DFT results

We ran DFT-PBEsol on SrAu2ZnGa (I-4m2, tetragonal) and found that its mean atomic volume is 21.1 Å³ per atom.
When PdTl2 (I4/mcm) is calculated with DFT-HSE06, the computed band gap E_g is 0.00 eV. When PdTl2 (I4/mcm) is measured, the band gap is 0 eV (C16, a metal, no gap).